Neutral interstitial H in ZrHf5C3N3 (P3m1) (36-atom supercell) was studied in DFT-r2SCAN, where its density of states within about 0.4 eV of the Fermi level equals 0.206 states/eV per atom.
Within DFT-r2SCAN, a neutral Se vacancy (site 2 of 2) in Sc5Se4S (Immm) (30-atom supercell) is found to have a density of states within about 0.4 eV of the Fermi level of 0.614 states/eV per atom.
Al3GaTe10 (Cm) was studied in rev-vdW-DF2, where its electron effective mass equals 0.24 electron masses.
The (010) facet of NiPdTe (Pnma) (t_film = 5.6 Å) was studied in DFT-PBEsol, where its surface energy equals 1.06 J/m².
The (110) surface of Ta2AuAl (P4/mmm) (4.0 Å film) was studied in r2SCAN+rVV10, where its work function equals 4.16 eV.
A neutral F vacancy in IrAg2F6 (P-31m) (27-atom supercell) was studied in DFT-PBEsol, where its density of states within about 0.4 eV of the Fermi level equals 0.632 states/eV per atom, its spin polarisation near the Fermi level equals -33.14 %, its net spin moment of the cell equals 2.001 μB and its largest spin moment on one atom equals 0.379 μB.
Within PBEsol+D3(BJ), Ga-site Cd (site 2 of 4) in Ga4Se3S (P-6m2) (x_Cd = 12.5%) is found to have a computed widest gap near the Fermi level of 0.629 eV and a computed gap between filled and empty levels of 0.000 eV.
A neutral Sn interstitial in Sn2YMg (I4/mmm) (relative to the pure elements, supercell of 36 atoms) was studied in r2SCAN+rVV10 (remark: doubtful: it includes the strain energy of another functional's geometry), where its formation energy equals 1.59 eV.
The (11-20) surface of Mg2Cd3S5 (R-3m) (7.5 Å film) was studied in HISS, where its ionization energy equals 6.06 eV.
Al-site Cd in Al2Cu4Ti3 (P-3m1) (on 1 of 8 sublattice sites) was studied in DFT-PBEsol, where its substitution energy equals 0.96 eV.
The (10-11) surface of Pt3Ag2 (R-3m) (9.6 Å film) was studied in TM, where its density of states within about 0.2 eV of the Fermi level equals 0.980 states/eV per atom.
Within HISS, the (100) facet of AgAuZr2 (I4/mmm) (t_film = 10.6 Å) is found to have a density of states within about 0.2 eV of the Fermi level of 0.889 states/eV per atom.